Computed values

bare cobalt(0001), reaction Hf(NMe2)4 → C8H23HfN4* + H* (by C-H scission; Hf(NMe2)4 = tetrakis(dimethylamido)hafnium) at a full inhibitor layer of butylphosphonic acid (bound by BuPO3H2 → PC4H10O3* + ½ H2; 5.4 per nm²), 1.47 nm² supercell, gas pressure 10 Pa / transition-state theory on r2SCAN+rVV10 (remark: not checked against measurements; a surface atom is drawn up, over an unknown barrier; from a constrained structure, not a true saddle; the final products' energy is unknown; with estimated vibrations) / log10 of net reaction events per site per second at 150 °C, disregarding competing reactions: -72.2 / log10 of net reaction events per site per second at 250 °C, disregarding competing reactions: -59.4 / log10 of net reaction events per site per second at 350 °C, disregarding competing reactions: -50.7
bare tungsten(110), reaction AlMe2(OiPr) → AlC4H10O* + CH3* (AlMe2(OiPr) = isopropoxodimethylaluminium) at a full inhibitor layer of aniline (bound by aniline → C6H6N* + ½ H2; 2.7 per nm²), slab cell with a surface area of 1.48 nm² / rev-vdW-DF2//r2SCAN+rVV10 (remark: not checked against measurements; an unconfirmed saddle; the inhibitors move aside, over an unknown barrier; the top may be a constrained point on the way into the layer) / E_TS relative to the separated reactants: 0.06 eV / surface reaction barrier starting from the adsorbed state: 1.13 eV / change in transition-state energy due to the inhibitor (inhibited − uninhibited, most favorable site on each): 2.62 eV
hydroxylated (1̄11) surface of monoclinic HfO₂ with terminal and bridging OH coverages of 2.3 and 2.3 nm⁻², respectively, reaction [C6H6N]* + HfCl4 → Cl* + [C6H6N]HfCl3 at a full inhibitor layer of aniline (bound by aniline + OH* → C6H6N* + H2O; 4.6 per nm²), 1.31 nm² supercell, gas pressure 10 Pa / transition-state theory on optB88-vdW//r2SCAN+rVV10 (remark: not checked against measurements; with estimated vibrations) / log10 k_des (k_des in s⁻¹) for the gaseous product at 250 °C: 11.9
clean TiN(100) surface, reaction Ru(tmm)(CO)3 → Ru(tmm)(CO)2* + CO* (Ru(tmm)(CO)3 = tricarbonyl(trimethylenemethane)ruthenium) at a full inhibitor layer of methanesulfonic acid (bound by MeSO3H → CH3SO3* + ½ H2; 5.6 per nm²), 1.78 nm² supercell, gas pressure 10 Pa / transition-state theory on optB88-vdW//r2SCAN+rVV10 (remark: not checked against measurements; a surface atom is drawn up, over an unknown barrier; from a constrained structure, not a true saddle; its electronic state is in doubt; with estimated vibrations) / base-10 logarithm of the unimolecular rate constant from the adsorbed state in s⁻¹ at 250 °C: -45.7
bare ruthenium(0001), (tert-butylimido)tris(dimethylamido)tantalum adsorbed on a full inhibitor layer of butanethiol (bound by BuSH → C4H9S* + ½ H2; 5.7 per nm²), less one molecule per cell,, 1.57 nm² supercell, gas pressure 10 Pa / transition-state theory on rev-vdW-DF2//r2SCAN+rVV10 (remark: not checked against measurements; with estimated vibrations) / log10 θ_eq of the intact molecule at 250 °C, neglecting reactions: -10.4
Al₂O₃ (amorphous, bare surface), tetrakis(dimethylamido)hafnium adsorbed on a full inhibitor layer of aniline (bound by aniline → C6H6N* + H*; 2.7 per nm²), less one molecule per cell,, slab cell with a surface area of 1.11 nm² / optB88-vdW//r2SCAN+rVV10 (remark: not checked against measurements; one patch of a glass that a learned potential made) / adsorption energy of the intact molecule, negative when bound: -1.66 eV
clean CoSi₂(111) surface with Si-Co-Si trilayer termination, reaction Hf(NMe2)4 → C8H23HfN4* + H* (by C-H scission; Hf(NMe2)4 = tetrakis(dimethylamido)hafnium) at a full inhibitor layer of (dimethylamino)trimethylsilane (bound by SiMe3(NMe2) → SiC5H14N* + H*; 2.7 per nm²), slab cell with a surface area of 1.10 nm² / optB88-vdW//r2SCAN+rVV10 (remark: not checked against measurements; from a constrained structure, not a true saddle) / E_TS relative to the separated reactants: 3.06 eV / surface reaction barrier starting from the adsorbed state: 4.05 eV / change in transition-state energy due to the inhibitor (inhibited − uninhibited, most favorable site on each): 4.84 eV
bare copper(111), reaction Si(OH)(OtBu)3 → C12H27O4Si* + H* (by O-H scission; Si(OH)(OtBu)3 = tris(tert-butoxy)(hydroxy)silane) at a full inhibitor layer of butanethiol (bound by BuSH → C4H9S* + ½ H2; 6.1 per nm²), less one molecule per cell,, slab cell with a surface area of 1.48 nm² / rev-vdW-DF2//r2SCAN+rVV10 (remark: not checked against measurements; a surface atom is drawn up, over an unknown barrier; from a constrained structure, not a true saddle; the inhibitors move aside, over an unknown barrier) / E_TS relative to the separated reactants: 2.69 eV / surface reaction barrier starting from the adsorbed state: 3.25 eV / change in transition-state energy due to the inhibitor (inhibited − uninhibited, most favorable site on each): 2.66 eV
amorphous MoO3 with 4.1 OH per nm² (a model of molybdenum's native oxide), reaction Ru(tmm)(CO)3 → Ru(tmm)(CO)2* + CO (Ru(tmm)(CO)3 = tricarbonyl(trimethylenemethane)ruthenium) at a full inhibitor layer of aniline (bound by aniline + OH* → C6H6N* + H2O; 2.7 per nm²), 1.46 nm² cell, gas at 10 Pa / transition-state theory on HSE06-D3(BJ)//r2SCAN+rVV10 (remark: not checked against measurements; a structure isn't fully relaxed; one patch of a glass that a learned potential made; with estimated vibrations) / Arrhenius activation energy for desorption of the gaseous product at 250 °C: 0.13 eV / log10 k_des (k_des in s⁻¹) for the gaseous product at 250 °C: 13.0
methylated amorphous SiO2 (a model of SiOCH), with 2.8 Si-CH3 and 1.4 OH per nm², carrying the product of O-H* + Mo(cht)(CO)3 → O-Mo(CO)3(cht·H)*, reaction Mo(CO)3(cht·H)* + H2 → MoH(CO)3* + cht·H2, 1.45 nm² cell, gas at 10 Pa / transition-state theory on optB88-vdW//r2SCAN+rVV10 (remark: not checked against measurements; one patch of a glass that a learned potential made; the precursor's own reaction is doubtful; the slab may have a lower form; with estimated vibrations) / Arrhenius activation energy for desorption of the gaseous product at 250 °C: 1.00 eV / log10 k_des (k_des in s⁻¹) for the gaseous product at 250 °C: 9.9
disordered RuO₂ layer on Ru(0001), with 3.8 OH per nm² (a model of ruthenium's native oxide), reaction MoCl5 → MoCl4* + Cl* at a full inhibitor layer of aniline (bound by aniline + OH* → C6H6N* + H2O; 3.8 per nm²), 1.57 nm² supercell, gas pressure 10 Pa / transition-state theory on optB88-vdW//r2SCAN+rVV10 (remark: not checked against measurements; from a constrained structure, not a true saddle; its electronic state is in doubt; one patch of a glass that a learned potential made; the adsorbed precursor is ionized, so this holds only at about one per cell; the product can fall back, so it assumes a further step that takes 1 s; the top may be a constrained point on the way into the layer; with estimated vibrations) / log10 of net reaction events per site per second at 250 °C, disregarding competing reactions: -6.8 / log10 of net reaction events per site per second at 400 °C, disregarding competing reactions: -8.6 / log10 of net reaction events per site per second at 550 °C, disregarding competing reactions: -9.6
amorphous WO3 with 4.1 OH per nm² (a model of tungsten's native oxide), carrying the product of O-H* + Ru(acac)2(CO)2 → O-Ru(acac)(CO)2* + Hacac, reaction Ru(acac)(CO)2* + H2 → RuH(CO)2* + Hacac, slab cell with a surface area of 1.46 nm² / r2SCAN+rVV10 (remark: one patch of a glass that a learned potential made; the precursor's own reaction is doubtful) / d_TS(H–O) of the bond formed in the reaction: 1.24 Å / d_TS(Ru–H) of the bond formed in the reaction: 1.67 Å / transition-state distance of the cleaved H-H bond: 1.19 Å / Ru-O interatomic distance at the TS geometry (shorter of two bonds broken in the reaction): 2.11 Å / ruthenium–oxygen distance in the transition state for the longer of the two such bonds broken in the reaction: 2.11 Å / TS imaginary frequency (lower bound): 1452 1/cm
clean C54-TiSi₂(001), H2 adsorbed on a full inhibitor layer of trimethoxy(propyl)silane (bound by Si(nPr)(OMe)3 → SiC5H13O2* + CH3O*; 1.3 per nm²), slab cell with a surface area of 1.57 nm² / transition-state theory on r2SCAN+rVV10 (remark: this method missed its lab check on layers' densities and losses; the slab has a lower form) / Arrhenius E_a for molecular desorption at 250 °C: 0.27 eV / log10 of the frequency factor for molecular desorption in s⁻¹ at 250 °C: 14.8 / log10(k_des/s⁻¹) for molecular desorption at 150 °C: 11.6 / log10(k_des/s⁻¹) for molecular desorption at 250 °C: 12.2 / log10(k_des/s⁻¹) for molecular desorption at 350 °C: 12.6 / log10(k_des/s⁻¹) for molecular desorption at 450 °C: 12.9
Ge(100)-(2×1), with one H on each dimer atom, reaction Ge-H* + MoO2Cl2 → Ge-MoO2Cl* + HCl, 1.28 nm² cell / HSE06-D3(BJ)//r2SCAN+rVV10 with a ωB97M-V cluster correction (remark: r2SCAN+rVV10 missed its lab check on barriers) / E_TS relative to the separated reactants: 0.67 eV
hydroxylated monoclinic ZrO2(-111), with 4.5 bridging OH per nm², carrying the product of Mo(PhEt)2 → Mo(PhEt)* + PhEt, H2 adsorbed, slab cell with a surface area of 1.33 nm² / r2SCAN+rVV10 (remark: the precursor's own reaction is doubtful) / minimum H(molecule)–Zr(surface) distance: 2.56 Å / net QTAIM (Bader) charge of the adsorbed species: 0.01 e
amorphous Ta2O5 with 4.7 OH per nm², carrying the product of O-H* + RuCpEt(CO)2 → O-Ru(C5H5)(CO)2* + C2H6, reaction Ru(C5H5)(CO)2* + H2 → RuH(C5H5)(CO)2* + H* (with that H on an atom that held the fragment, and then RuC7H6O2 leaves to the gas), 1.27 nm² cell, gas at 10 Pa / transition-state theory on rev-vdW-DF2//r2SCAN+rVV10 (remark: not checked against measurements; an upper limit; one patch of a glass that a learned potential made; the slab has a lower form) / log10 of net reaction events per site per second at 150 °C, disregarding competing reactions: -11.5 / log10 of net reaction events per site per second at 250 °C, disregarding competing reactions: -8.6 / log10 of net reaction events per site per second at 350 °C, disregarding competing reactions: -6.7 / log10 of net reaction events per site per second at 450 °C, disregarding competing reactions: -5.2
amorphous InGaZnO4 with 6.9 OH per nm², reaction Ru(dmbd)(CO)3 → RuC9H10O3* (in which its C bonds to the surface's O; Ru(dmbd)(CO)3 = tricarbonyl(2,3-dimethylbutadiene)ruthenium), 1.16 nm² cell, gas at 10 Pa / transition-state theory on rev-vdW-DF2//r2SCAN+rVV10 (remark: this method missed its lab check on sticking probabilities; one patch of a glass that a learned potential made; the product can fall back, so it assumes a further step that takes 1 s; the slab has a lower form; with estimated vibrations) / log10 of net reaction events per site per second at 150 °C, disregarding competing reactions: -10.4 / log10 of net reaction events per site per second at 250 °C, disregarding competing reactions: -11.4 / log10 of net reaction events per site per second at 350 °C, disregarding competing reactions: -12.0 / log10 of net reaction events per site per second at 450 °C, disregarding competing reactions: -12.5
clean NiAl(110) surface, reaction Hf(NMe2)4 → Hf(NMe2)3* + NMe2* (Hf(NMe2)4 = tetrakis(dimethylamido)hafnium) at a full inhibitor layer of butanethiol (bound by BuSH → C4H9S* + ½ H2; 6.5 per nm²), less one molecule per cell,, 0.92 nm² supercell, gas pressure 10 Pa / transition-state theory on r2SCAN+rVV10 (remark: not checked against measurements; a lower path may exist; a product has no bond to the surface, and might desorb; a surface atom is drawn up, over an unknown barrier; an inhibitor lifts off the surface, over an unknown barrier; an unconfirmed saddle; includes a rearrangement of the surface; the inhibitors move aside, over an unknown barrier; the product can fall back, so it assumes a further step that takes 1 s; the reference layer relaxed to a lower form; with estimated vibrations) / log10 of net reaction events per site per second at 150 °C, disregarding competing reactions: -38.8 / log10 of net reaction events per site per second at 250 °C, disregarding competing reactions: -35.2 / log10 of net reaction events per site per second at 350 °C, disregarding competing reactions: -32.7
dimerized Si(100)-(2×1) slab bearing one NH₂ per dimer along one side of the row and one H per dimer along the other, reaction Si-H* + HfCp(NMe2)3 → Si-Hf(C5H5)(NMe2)2* + HNMe2 (HfCp(NMe2)3 = (cyclopentadienyl)tris(dimethylamido)hafnium), slab cell with a surface area of 1.18 nm² / HSE06-D3(BJ)//r2SCAN+rVV10 (remark: not checked against measurements) / energy change of reaction from isolated reactants to adsorbed products: -0.39 eV / energy of the separated products relative to the separated reactants: -0.17 eV / energy required to desorb the gaseous product: 0.22 eV
Pt(111) (clean) vs. a-SiO₂ (4.1 OH nm⁻²), initial uptake of bis(acetylacetonato)dicarbonylruthenium with no inhibitor, P_prec = 10 Pa / transition-state theory on optB88-vdW//r2SCAN+rVV10 (no better than guessing on published processes) (remark: r2SCAN+rVV10 missed its lab check on sticking probabilities; first steps on ideal surfaces, not a film's selectivity; one patch of a glass that a learned potential made; the slab has a lower form; this approach missed its lab check on selectivity; uptake on Pt(111) may be too high; uptake on SiO2 is rough) / log10(R_Pt(111)/R_SiO₂) for uptake at 250 °C: 9.8 / log10(R_Pt(111)/R_SiO₂) for uptake at 350 °C: 8.8
bare rhodium(111), HfCl4 adsorbed on a full inhibitor layer of aniline (bound by aniline → C6H6N* + ½ H2; 3.0 per nm²), less one molecule per cell,, 0.99 nm² supercell, gas pressure 10 Pa / transition-state theory on rev-vdW-DF2//r2SCAN+rVV10 (remark: not checked against measurements; its electronic state is in doubt; r2SCAN+rVV10's magnetism here may be an artefact; the inhibitors move aside, over an unknown barrier; with estimated vibrations) / log10 θ_eq of the intact molecule at 250 °C, neglecting reactions: 0.0
Si₀.₅Ge₀.₅(100) with OH on each dimer's Si and H on its Ge, on alternate sides of the row, reaction Ge-H* + MoOCl4 → Ge-Cl* + MoHOCl3, slab cell with a surface area of 1.22 nm² / HSE06-D3(BJ)//r2SCAN+rVV10 (remark: not checked against measurements; its electronic state is in doubt; one random arrangement of the alloy) / energy change of reaction from isolated reactants to adsorbed products: -1.01 eV / energy required to desorb the gaseous product: 0.58 eV
wurtzite CoO(0001) with 5.7 bridging OH per nm² (a model of cobalt's native oxide), reaction C4H9S* + H2O → BuSH + OH* at a full inhibitor layer of butanethiol (bound by BuSH + OH* → C4H9S* + H2O; 5.7 per nm²), 1.40 nm² cell / optB88-vdW//r2SCAN+rVV10 (remark: r2SCAN+rVV10 missed its lab check on layers' densities and losses; this method nearly closes the oxide's gap) / E_TS relative to the separated reactants: 0.35 eV / energy change of reaction from isolated reactants to adsorbed products: 0.10 eV / energy of the separated products relative to the separated reactants: 1.51 eV / reaction energy from the separated reactants to the separated products, with the surface annealed: 1.09 eV / energy required to desorb the gaseous product: 1.41 eV
β-Si3N4(0001) with 6.0 Cl and 6.0 NH per nm², reaction MoCl5 → MoCl4(Cl)* + Cl* (in which the surface's Si-Cl bond parts, with what it took from the surface in brackets), 1.50 nm² cell, gas at 10 Pa / transition-state theory on rev-vdW-DF2//r2SCAN+rVV10 (remark: this method missed its lab check on sticking probabilities) / activation energy for reaction out of the adsorbed state from the Arrhenius equation at 250 °C: 1.71 eV / base-10 logarithm of the unimolecular rate constant from the adsorbed state in s⁻¹ at 250 °C: -4.7 / log10 of the backward rate constant (s⁻¹) at 250 °C: -4.5 / log10 of the reactive sticking coefficient at 250 °C: -19.1